{"formula": "Sr2MoO4", "sg": "Pbca", "xc": "r2SCAN+U", "magnitude of the Mo quadrupole coupling constant [MHz]": 4.79, "highest pure quadrupole resonance frequency of molybdenum [MHz]": 1.43}
{"formula": "SbH₂Cl₆", "sg": "C2/c", "xc": "r2SCAN+rVV10", "magnitude of the H quadrupole coupling constant [MHz]": 0.161, "highest pure quadrupole resonance frequency of hydrogen [MHz]": 0.121}
{"formula": "Li4CaAs2", "sg": "R-3m", "xc": "r2SCAN meta-GGA", "magnitude of the As quadrupole coupling constant [MHz]": 23.4, "highest pure quadrupole resonance frequency of arsenic [MHz]": 11.7}
{"formula": "Mg₂SbN", "sg": "P6₃/mmc", "xc": "r2SCAN meta-GGA", "magnitude of the Sb quadrupole coupling constant [MHz]": 688, "highest pure quadrupole resonance frequency of antimony [MHz]": 207, "EFG V_zz (N) [×10²¹ V/m²]": 2.17, "(V_xx − V_yy)/V_zz at the N site": 0.00, "magnitude of the N quadrupole coupling constant [MHz]": 1.07, "highest pure quadrupole resonance frequency of nitrogen [MHz]": 0.806}
{"formula": "CrAu₆Ga", "sg": "Fmmm", "xc": "r2SCAN meta-GGA", "magnitude of the Ga quadrupole coupling constant [MHz]": 7.57, "highest pure quadrupole resonance frequency of gallium [MHz]": 4.36}
{"formula": "HfTi₄Ta", "sg": "C2/m", "xc": "r2SCAN meta-GGA", "magnitude of the Ta quadrupole coupling constant [MHz]": 1043, "highest pure quadrupole resonance frequency of tantalum [MHz]": 223}
{"formula": "ScZrAg₄", "sg": "P4/mmm", "xc": "r2SCAN meta-GGA", "magnitude of the Zr quadrupole coupling constant [MHz]": 14.4, "highest pure quadrupole resonance frequency of zirconium [MHz]": 4.31}
{"formula": "BiCuOS", "sg": "P4/nmm", "xc": "r2SCAN meta-GGA", "magnitude of the Cu quadrupole coupling constant [MHz]": 2.14, "highest pure quadrupole resonance frequency of copper [MHz]": 1.07, "EFG V_zz (O) [×10²¹ V/m²]": 0.50, "(V_xx − V_yy)/V_zz at the O site": 0.00, "magnitude of the O quadrupole coupling constant [MHz]": 0.312, "highest pure quadrupole resonance frequency of oxygen [MHz]": 0.094}
{"formula": "HfCo₂Ga₃", "sg": "P6/mmm", "xc": "r2SCAN meta-GGA", "magnitude of the Co quadrupole coupling constant [MHz]": 30.5, "highest pure quadrupole resonance frequency of cobalt [MHz]": 6.53, "EFG V_zz (Ga) [×10²¹ V/m²]": -9.85, "(V_xx − V_yy)/V_zz at the Ga site": 0.62, "magnitude of the Ga quadrupole coupling constant [MHz]": 40.7, "highest pure quadrupole resonance frequency of gallium [MHz]": 21.6}
{"formula": "NaTlNiCl6", "sg": "P-31c", "xc": "r2SCAN+U+rVV10", "magnitude of the Cl quadrupole coupling constant [MHz]": 24.9, "highest pure quadrupole resonance frequency of chlorine [MHz]": 13.3}
{"formula": "KZnSb", "sg": "P6₃/mmc", "xc": "r2SCAN+rVV10", "magnitude of the Zn quadrupole coupling constant [MHz]": 33.2, "highest pure quadrupole resonance frequency of zinc [MHz]": 9.95, "EFG V_zz (Sb) [×10²¹ V/m²]": -11.3, "(V_xx − V_yy)/V_zz at the Sb site": 0.00, "magnitude of the Sb quadrupole coupling constant [MHz]": 148, "highest pure quadrupole resonance frequency of antimony [MHz]": 44.3}
{"formula": "lanthanum dialuminide", "sg": "P6/mmm", "xc": "r2SCAN meta-GGA", "magnitude of the Al quadrupole coupling constant [MHz]": 2.66, "highest pure quadrupole resonance frequency of aluminum [MHz]": 0.797}